Calculated properties

With r2SCAN+rVV10, we obtain for Rb2PbGe in C2, #5 a ρ of 4.72 g cm⁻³, an energy relative to competing phases of 23 meV atom⁻¹ and an E_coh per atom of 2.50 eV/atom.
Calculations on Au2In3Ga in P-4m2 with r²SCAN yield a ρ of 9.91 g cm⁻³, an energy relative to competing phases of 22 meV atom⁻¹, an E_coh per atom of 3.07 eV/atom and a density of states at the Fermi level of 0.30 per eV per atom.
With r²SCAN, we obtain for Hf2Ni in I4/mcm, #140 a ρ of 12.98 g cm⁻³, an energy relative to competing phases of 13 meV atom⁻¹, an E_coh per atom of 6.11 eV/atom and a density of states at the Fermi level of 0.65 per eV per atom.
With r2SCAN+rVV10, we obtain for Rb4Pd in P63/m, #176 a ρ of 2.28 g cm⁻³, an E_coh per atom of 1.43 eV/atom and a density of states at the Fermi level of 0.557 per eV per atom.
Calculations on AgCuIn2S4 in R3m with r²SCAN yield a ρ of 5.59 g cm⁻³, an energy relative to competing phases of 72 meV atom⁻¹ and an E_coh per atom of 3.46 eV/atom.
Calculations on LiGa6Si in Cmc21 with r2SCAN+rVV10 yield a ρ of 4.64 g cm⁻³, an energy relative to competing phases of 22 meV atom⁻¹ and an E_coh per atom of 3.18 eV/atom.
With r²SCAN, we obtain for AlN in I-43d, #220 a ρ of 3.34 g cm⁻³, an energy relative to competing phases of 416 meV atom⁻¹ and an E_coh per atom of 5.41 eV/atom. As measured, AlN (P63mc) has a density of 3.25 g/cm³ (ceramic) and a cohesive energy of 5.76 eV per atom (heats of formation).
Calculations on Sc2BC2 in I4/mmm, #139 with r²SCAN yield a ρ of 3.50 g cm⁻³, an energy relative to competing phases of -22 meV atom⁻¹, an E_coh per atom of 6.59 eV/atom and a density of states at the Fermi level of 0.35 per eV per atom.